Calculated properties

- Cs3NaSe (space group Pm-3m, cubic): PET-MAD-S 1.6 (machine-learned potential) (remark: without LO-TO splitting) highest Γ-point phonon frequency 89 cm-1
- SrTi2Pt2 (space group I4/mmm, tetragonal), fixed SrZr2Pt2 cell: DFT (LDA) electronic density of states near the Fermi level (within about 0.2 eV) 0.746 states/eV per atom
- Cd3Zn2SeTe4 (space group R3m, rhombohedral): DFT (LDA) (remark: doubtful: the gap is so narrow that the bands may be inverted) harmonic mean of the directional hole effective masses 0.111 m0
- Au2S (space group Pn-3m, cubic): QSGW calculated E_gap 3.97 eV
- MgPb2SnS4 (space group P2/m, monoclinic), +2.4% [100] uniaxial strain, lateral dimensions fixed: HISS calculated E_gap 0.37 eV
- RbNa5P2 (space group P3m1): RS-DDH calculated E_gap 0.75 eV
- CaOF (space group C2/m, monoclinic): DFT-r2SCAN cell parameter a 6.415 angstrom, b-axis length 3.940 angstrom, lattice constant c 6.304 angstrom, density 3.159 g cm⁻³, mean nearest-neighbour (NN) spacing 2.063 angstrom, interaxial angle β in the conventional cell 97.80 degrees
- Ba4Mg2PdAuSn4 (space group Imm2): DFT-PBEsol K0 34 GPa
- ScAl5N6 (space group P-4m2, tetragonal): PET-MAD-S 1.6 (machine-learned potential) Voigt–Reuss–Hill shear modulus 98.08 GPa, Hill Young's modulus EH 250.1 GPa, single-crystal elastic constant C11 376.6 GPa, single-crystal elastic constant C12 37.22 GPa, single-crystal elastic constant C13 141.5 GPa, single-crystal elastic constant C33 272.1 GPa
- MgPt6Pd (space group Fm-3m, cubic): DFT (LDA) enthalpy of formation -0.34 eV per atom
- TaNbGe (space group Fmmm, orthorhombic), +2% [001] uniaxial strain, lateral dimensions fixed: DFT-PBEsol electronic density of states near the Fermi level (within about 0.2 eV) 0.673 states/eV per atom, strain energy 7.002 meV atom⁻¹, longitudinal stress in uniaxial tension (+) or compression (−) 6.516 GPa
- Na2InAlSeS3 (space group P1, triclinic): DFT-r2SCAN static dielectric constant 7.5